formula, space group, case, functional, remark, result
OH* → H* + O* on Rh(100), -, -, rev-vdW-DF2, -, d(O–H) at the transition state for the bond being cleaved 1.44 Å; modulus of the imaginary harmonic frequency of the transition structure on a rigid slab 1191 cm^-1; total net Bader charge of the adsorbed species in the TS geometry -0.62 e; E_ZPE(TS) − E_ZPE(IS) -0.20 eV
the product complex of the gas-phase ligand exchange WCl5 + Al(C2H5)3 → W(C2H5)Cl4 + Al(C2H5)2Cl, -, doublet, r²SCAN-D4//ωB97X-D3(BJ), not checked against measurements; strong spin-orbit coupling is left out, 298 K enthalpy referenced to the isolated reactants -163.3 kJ/mol
zinc-blende GaAs, F-43m, "N on As's site next to interstitial H, net spin 1 μB at charge 0 and 0 μB at charge -1, in a metastable form at charge -1", DFT-r2SCAN, one charge would lose its carrier to a band; such values missed their lab check, "E(q = 0, Req of q = -1) − E(q = 0, Req of q = 0) 0.28 eV; Huang–Rhys factor in charge state 0, starting from the geometry of charge state -1 18; effective vibrational energy ħΩ of the charge 0 state along the 0/-1 configuration coordinate 15 meV; E(q = -1, Req of q = 0) − E(q = -1, Req of q = -1) 0.20 eV; Huang–Rhys factor in charge state -1, starting from the geometry of charge state 0 13; effective vibrational energy ħΩ of the charge -1 state along the 0/-1 configuration coordinate 15 meV"
one Ar atom on free-standing graphene with a divacancy rebuilt as three pentagons and three heptagons, -, -, rev-vdW-DF2 on r²SCAN+rVV10 geometries, r2SCAN+rVV10 missed its lab check on the few such cases measured, physical adsorption energy (negative = energetically favorable) -0.093 eV
Pt(111) surface with a 1/4 ML (2×2) oxygen overlayer in fcc hollow sites, -, "surface Pt atom (bonded to 9 Pt, and to C of the adsorbate; 1.0 Å below the adsorbate-free surface's top heavy atom; one of 2 alike) beside the adsorbed product of the step Ru(dmbd)(CO)3 → Ru(dmbd)(CO)2* + CO* (dmbd = 2,3-dimethylbutadiene), surface coverage 0.94 nm⁻²", r²SCAN on r²SCAN+rVV10 geometries, the program warned about the relaxation's electronic state; the product may have lower forms, "ground-state Bader charge of Pt 0.00 e; Bader charge on Pt in the core-hole state, including the charge of the hole 0.08 e; range of initial-state Pt 4f7/2 core-level shifts among like atoms (max − min) 0.39 eV"
uncoated rutile-phase TiO2(110), -, "ordered monolayer of the phosphonic acid C4H11O3P (R-PO(OH)2 → RPO3H* + H*, R = butyl, H* on a surface anion), 1-molecule cell, 2.61 molecules/nm²", rev-vdW-DF2, not checked against measurements; sensitive to the slab's thickness, monolayer formation energy per molecule from the uncoated substrate and the vapor (negative values favorable) -2.86 eV; monolayer formation energy per unit area from the uncoated surface and the gas (negative if favourable) -7.5 eV/nm²
H-terminated Si(100)-(2×1) (one H per dimer atom), -, "N atom (in a molecule with no bond to the surface; bonded to 2 C and Ta; N-C 1.45 Å, N-Ta 1.98 Å) of intact adsorbed Ta(NMe2)5, surface coverage 0.85 nm⁻²", PBEsol ΔSCF on r²SCAN+rVV10 geometries, "its lab check passed, but had no case like this", "N 1s core-level binding energy (CLBE, from the surface's pre-adsorption vacuum level, aligned to one measured peak) 402.78 eV"
amorphous form of In2O3, -, "In atom (bonded to 6 O; to 5 O without the defect; 3.42 Å from the defect) at an O vacancy holding two H (charge +2; as one H on metal and a hydroxyl; the missing O was bonded to 3 In; nearest metals In at 2.2 Å, In at 2.3 Å, In at 2.4 Å, In at 3.2 Å and In at 3.2 Å)", LAK on r²SCAN geometries, "such values missed their lab check, which had only other elements; a learned potential made the glass", C_Q(¹¹⁵In) 284 MHz
amorphous form of InGaZnO4, -, "O atom (bonded to 1 In and 2 Ga; to 1 In, 2 Ga and 1 Zn without the defect; 2.75 Å from the defect) at an O vacancy holding one H (charge -1; as H on metal; the missing O was bonded to 1 In, 1 Ga and 1 Zn; nearest metals Zn at 1.7 Å, In at 1.9 Å, Ga at 2.3 Å, Ga at 2.6 Å and Ga at 3.1 Å)", DFT-r2SCAN, "not checked against measurements; a learned potential made the glass; it may ionize in a larger cell; metals trap two of the electrons, and in HSE06 such forms are almost never as stable as charge +1; without the cell's charged background, about 0.2 eV higher per unit of positive charge; with the core hole its sign may differ", initial-state O 1s core-level shift (CLS) from the mean O binding energy in the defect-free film 0.08 eV; initial-state ΔBE(O 1s) vs. the same atom without the defect -0.06 eV
GaF3 in amorphous form, -, "reaction Ga(PMe3)2* + 3 F* → Ga vacancy + GaF3(PMe3)2(g) at a top Ga atom (originally bonded to 5 F), lateral cell area of 1.39 nm²", ωB97M-V//r²SCAN+rVV10, not checked against measurements; one site of one small amorphous model, desorption energy of the volatile etch product 4.15 eV
wolfram, "Pm-3n, cubic", "substitutional Li impurity (Li_W), most stable of the symmetry-inequivalent sites", RPBE on r²SCAN geometries, not checked against measurements, E_sol(Li) vs. bulk Li 1.93 eV
"slab model of the orthorhombic Pca21 Hf0.5Zr0.5O2 (010) surface (free-standing, 6 cation layers)", -, "polar along c, Hf and Zr ordered in alternate layers, after adsorption of 3 H2O on each face of the 27 Å² cell", HSE06 on r²SCAN+rVV10 geometries, the same calculation in r2SCAN+rVV10 missed its lab check, "E_surf (mean of both faces, relative to the crystal and free H2O at 0 K) -0.34 J/m2"
bilayer of WSiGeN4 (N-Ge-N-W-N-Si-N from the bottom) on MoSi2N4 in AbBcBbA CbBaBbC stacking, -, "stacking written from the bottom layer up, anion sites capitalized, lattice mismatch fully accommodated by strain", HSE06-D3(BJ) on r²SCAN+rVV10 geometries, "not checked against measurements; sensitive to the layer spacing, which this method didn't relax", energy above the AbBcBbA BaAcAaB stacking 54.82 meV per unit cell
cubic zinc(II) sulfide, -, "substitutional Ti impurity at the Zn site (Ti_Zn), global-minimum configuration found for each charge state", DD-r²SCAN, not checked against measurements, "minimum principal component of the elastic dipole tensor, charge state +1, Fermi level at the valence band maximum (positive for expansion) 4.1 eV; intermediate principal double-force moment of the defect (elastic dipole, positive = expansive), charge +1, Fermi level at the top of the valence band 4.1 eV; largest principal value of the elastic dipole tensor in charge state +1 with the Fermi level at the VBM (positive for lattice expansion) 5.0 eV"
cubic yttrium(III) oxide, -, "vacancy–Zr complex (v_Y–Zr_Y), charge -1, spin 1/2, on the Y site with 6 O at a mean 2.28 Å and the Y site with 6 O at a mean 2.28 Å, about C1 symmetry, nucleus: Y with 6 O at 2.20 to 2.37 Å, 2.28 Å from the atom with the most spin", PBEsol on HSE06 geometries, this charge is never the stable one; the isotropic part lacks core polarization, isotropic part of the ⁸⁹Y hyperfine tensor 6.44 MHz; anisotropic ⁸⁹Y hyperfine parameter b (A∥ = a + 2b) -0.17 MHz
a-InGaZnO (In:Ga:Zn = 3:1:1), -, "In atom (bonded to 6 O; 3.62 Å from the defect) at an O vacancy holding one H (charge -1; as H on metal; the missing O was bonded to 4 In; nearest metals In at 2.1 Å, In at 2.1 Å, In at 2.5 Å, In at 2.6 Å and In at 2.8 Å)", LAK on r²SCAN geometries, "such values missed their lab check, which had only other elements; a learned potential made the glass; it may ionize in a larger cell; metals trap two of the electrons, and in HSE06 such forms are almost never as stable as charge +1", C_Q(¹¹⁵In) -142 MHz
adsorbed AlH(CH3)I on the Al/Cu-terminated (001) facet of the η2 phase of CuAl (lattice parameters a > c > b), -, -, optB88-vdW//rev-vdW-DF2, the same calculation in rev-vdW-DF2 missed its lab check, "adsorption energy E_ads (negative = bound) -2.24 eV; E_form using solid Al and CH4, HI and H2 gases as references -2.34 eV"
In-Zn-O in the amorphous phase (In:Zn at. ratio 1:2), -, "O atom (bonded to 2 In and 3 Zn at 2.00 to 2.49 Å), pristine, quenched model 3", HSE06 on r²SCAN geometries, such values missed their lab check; a learned potential made the glass, ¹⁷O quadrupolar coupling constant C_Q 3.30 MHz
reaction WOCl4(g) + 5/3 Si3H8(g) → WSi2(s) + 2 SiCl2(g) + SiO(g) + 20/3 H2(g), -, -, CCSD(T) with measured sublimation enthalpies and rev-vdW-DF2's formation energy of the solid, -, "change in enthalpy on reaction, ΔH, at 298 K -0.17 eV"
"monoclinic HfO2, space group P21/c, doped with gadolinium (6.25% of cation sites) and containing 1.56% compensating oxygen vacancies", -, "polar-phase (001) in-plane lattice, ε∥ = +1%, this phase in its lowest-energy epitaxial orientation, single quasirandom Hf30Gd2O63 supercell", DFT-r2SCAN, not checked against measurements, energy above the polar Pca2_1 film -40.7 meV per formula unit
W segregant at the N-terminated Ir(111)/TiN(111) coincidence interface, -, "Γ = 1/1.02 atoms/nm², 16:13 interface supercell, twisted by 13.9°, TiN lattice strained 0.8% and 0.8%", DFT-r2SCAN, "this method missed its lab check; an idealized interface, with no sites tried inside the TiN", "Rice-Wang change in cleavage work per impurity atom (negative when embrittling), impurity left on the Ir side of the cleaved interface -0.21 eV; change in ideal work of separation per area, solute remaining on the Ir surface -0.03 J/m2"
niobium disilicide, "P6222, hexagonal", substitutional K impurity at the Si site (K_Si), DFT-r2SCAN, not checked against measurements, solution energy of K relative to bulk K and bulk Si 6.34 eV
α-aluminium oxide, -, "substitutional Ge impurity at the Al site (Ge_Al), total spin moment of 1 μB in the 0 charge state and 0 μB in the -1 charge state", DD-r²SCAN, one charge is never the lowest (negative U); such values missed their lab check, emission FWHM at 0 K for electron capture in charge state 0 0.83 eV; 0 K emission peak width (FWHM) for capture of a VBM hole by the -1 charge state 0.75 eV
the aqueous cleavage of the Si-N bond of SiH(OH)2-NHSiH3 (a cluster model of silicon nitride) by HF with H3PO4, -, "3 further explicit waters, etchant at 1 mol/L, its parts already together, associative path", ωB97M-V/SMD//B3LYP-D4, this method missed its lab check, Gibbs energy change ΔG for forming the prereaction complex from the separated reactants at 25 °C 21.5 kJ/mol; Gibbs free energy of the first transition state (Si-F bond formation and 2 H transfers) relative to the separated reactants at 25 °C 39.3 kJ/mol; Gibbs free energy change for forming the intermediate adduct from the separated reactants at 25 °C -18.0 kJ/mol; ΔG of the product complex vs. separated reactants (25 °C) -50.7 kJ/mol
wurtzite GaN co-doped with Ca (25% of cation sites) and Nb (12.5% of cation sites), -, "0 GPa, Ga30Ca12Nb6N48 quasirandom supercell, single configuration, one polar domain", DFT-PBEsol, not checked against measurements, "piezoelectric coefficient e31 -0.66 C/m2; piezoelectric coefficient e15 -0.36 C/m2; thin-film piezoelectric stress constant e31,f (clamped) -0.90 C/m2"
"(110) surface of GaP, otherwise clean", -, "reaction C2H5* + H* → C2H6(g) (recombinative desorption) at two bonded surface atoms (Ga-C2H5 and P-H), periodic cell with a 1.25 nm² cross section", r²SCAN+rVV10, -, "ZPE correction to the forward activation energy -0.07 eV; zero-point contribution to the reaction energy, products at infinite separation 0.05 eV"
a-InGaZnO (In:Ga:Zn = 1:1:4), -, "O atom (bonded to 1 In and 3 Zn at 1.93 to 2.12 Å), pristine, quenched model 5", DFT-r2SCAN, such values missed their lab check; a learned potential made the glass, ¹⁷O quadrupolar coupling constant C_Q 3.45 MHz; electric field gradient asymmetry parameter 0.31
bare (111)-oriented Ir, -, "band of the C-C stretch of CH3 bonded to C (mixed with the antisymmetric deformation of CH3 bonded to C; one mode per cell) at the reacting site after the step Pt(MeCp)Me3 → Pt(MeCp)Me2* + Me*, lateral cell size 1.0 nm²", r²SCAN+rVV10, "such values missed their lab check in r2SCAN+rVV10; other bonds also changed, which the equation doesn't show; the product may have lower forms", harmonic normal-mode frequency 1471 cm^-1; vibrational wavenumber in the harmonic approximation with hydrogen exchanged for deuterium 1422 cm^-1
substrate-free (11-20) slab of 8 cation planes cut from hexagonal La2O3 (space group P-3m1), -, "HF adsorbed on both surfaces at 2 per 41 Å² each, indexed to lattice parameters 3.9, 3.9 and 6.1 Å", one-shot HSE06 on r²SCAN+rVV10 orbitals and geometries, not checked against measurements, "E_surf (mean of both faces, relative to the crystal and free HF at 0 K) -0.79 J/m2; relative energy with respect to bulk hexagonal P-3m1 and gas-phase HF at 0 K -255.2 meV per cation; [E(slab + n HF) − E(bare slab) − n E(HF)]/n -2.365 eV"
antipolar orthorhombic (Pbca) ZrO2 with S on 6.25% of the anion sites, -, "no applied stress or strain, modeled with a Zr32O60S4 cell", DFT-PBEsol, not checked against measurements, smallest of the three pseudocubic lattice parameters 5.067 Å; intermediate pseudocubic lattice parameter 5.122 Å; long-axis lattice parameter of the pseudocubic cell 5.328 Å
amorphous In-Ga-Zn oxide (In:Ga:Zn = 1:3:6), -, "H atom (neighbours Ga at 1.60 Å (which has 4 O), Zn at 1.84 Å (4 O); nearest O at 2.32 and 2.49 Å) at an O vacancy with one H 3.7 Å away (charge -1; as H on metal; the missing O was bonded to 1 Ga and 3 Zn; the metals nearest to the vacant site are Ga at 1.3 Å, Ga at 1.7 Å, Zn at 2.3 Å, Zn at 3.3 Å and Zn at 3.4 Å)", LAK on r²SCAN geometries, "such values missed their lab check, which had only other elements; a learned potential made the glass; metals trap two of the electrons, and in HSE06 such forms are almost never as stable as charge +1", ²H QCC (C_Q) 0.060 MHz; electric field gradient asymmetry parameter 0.56
MgO, Fm-3m, "Na on Mg's site next to Ti on Mg's site, in its lowest form at each charge", DD-r²SCAN, the supercell may bias an open shell's anisotropy; not checked against measurements, "lowest principal elastic dipole moment at charge 0 (positive sign: defect expands the lattice) 5.6 eV; intermediate principal elastic dipole component, charge 0 (sign convention: positive = expansive) 7.0 eV; largest eigenvalue of the defect force-dipole tensor at charge 0 (positive when the defect expands the lattice) 7.9 eV"